## N at the coincidence interface of Ir(111) with N-terminated WC-type TaN(0001), one solute atom per 1.02 nm², matched at 16:13 surface cells, rotated by 13.9°, TaN strained by 2.7% and 2.7%
RPBE results
remark: not checked against measurements; an idealized interface, with no sites tried inside the TaN
segregation energy from an interstitial site in bulk Ir (negative if bound) (most stable site): -1.33 eV

## boron at the coincidence-lattice interface of iridium (111) with the titanium-terminated (111) face of TiN, most stable interstitial site, one solute atom per 1.02 nm², matched at 16:13 surface cells, rotated by 13.9°, TiN strained by 0.8% and 0.8%
r²SCAN results
remark: not checked against measurements; an idealized interface, with no sites tried inside the TiN
segregation energy from an interstitial site in bulk Ir (negative if bound): -0.84 eV